Within DFT-HSE06, a neutral Te-site vacancy (v_Te) (next to 1 V and 2 Zr) in a sheet of ZrVTe4 (36 atoms per supercell) (remark: doubtful) is found to have a work function φ of 5.39 eV.
The (101) surface of Ba3Ti2O6 (I4/mmm) (11.7 Å film) was studied in DFT-r2SCAN, where its work function φ equals 1.96 eV.
LaIr2PdAl4(10-10) (R-3m) (film thickness 3.7 Å) was studied in DFT-r2SCAN, where its work function φ equals 3.75 eV.
Rb2TcCl2Br4(101) (I4/mmm) (film thickness 17.5 Å) was studied in TASK, where its work function φ equals 5.21 eV.